Simulation summary

Q: What does vdW-DF3-opt1 give for Ga1 N4 Sc1 Y2 (Pmmm, orthorhombic) (remark: doubtful: it includes the strain energy of another functional's geometry)?
A: The ΔHf is -1.4 eV atom⁻¹.

Task: estimate the PBEsol result for H1 K1 Se1 (R3m, rhombohedral).
Answer: ΔHf -0.7 eV atom⁻¹
As measured, H1 K1 Se1 (R-3m) has a formation enthalpy of -35.9 kcal/mol (298 K).

Q: What does LDA give for Cd6 S2 Se1 Te3 (Cm, monoclinic) (remark: doubtful: it includes the strain energy of another functional's geometry)?
A: The ΔHf is -0.5 eV atom⁻¹.

Q: What does PBEsol give for MgAl2S4 (P-42m)?
A: The ΔHf is -1.2 eV atom⁻¹.

Q: What does r2SCAN+SOC give for Ga1 In1 S2 (P21/m, monoclinic)?
A: The ΔHf is -0.6 eV atom⁻¹.

Task: estimate the MACE-MPA-0 (machine-learned potential) result for V2SbS (R3m).
Answer: ΔHf -0.3 eV atom⁻¹

Task: estimate the PET-OMAD-S (machine-learned potential) result for Al1 N4 Sc1 Y2 (P2/m, monoclinic).
Answer: ΔHf -1.6 eV atom⁻¹

Task: estimate the r2SCAN result for BaAu3Ge (I4mm).
Answer: ΔHf -0.6 eV atom⁻¹

Q: What does r2SCAN+rVV10 give for KTlO (R-3m)?
A: The ΔHf is -0.9 eV atom⁻¹.

Q: What does MACE-MPA-0 (machine-learned potential) give for C2 S1 Se1 Zr4 (P-6m2, hexagonal)?
A: The ΔHf is -1.3 eV atom⁻¹.

Task: estimate the r2SCAN result for Na2 S1 Se3 Sn1 Zr1 (Pm, monoclinic).
Answer: ΔHf -1.3 eV atom⁻¹

Task: estimate the SOGGA11 result for Ti4InAl (P-6m2).
Answer: ΔHf -0.2 eV atom⁻¹

Task: estimate the vdW-DF3-opt1 result for Cd1 Cu2 Se1 Sn1 Te3 (Cm, monoclinic).
Answer: ΔHf -0.2 eV atom⁻¹

Task: estimate the LDA result for LaYTl2S4 (P2/m) (remark: doubtful: it includes the strain energy of another functional's geometry).
Answer: ΔHf -1.5 eV atom⁻¹

Q: What does r2SCAN give for Cu2 Se1 Te2 (R-3m, rhombohedral)?
A: The ΔHf is 0.0 eV atom⁻¹.

Task: estimate the mBEEF result for Li3 O4 V1 (P-43m, cubic).
Answer: ΔHf -2.6 eV atom⁻¹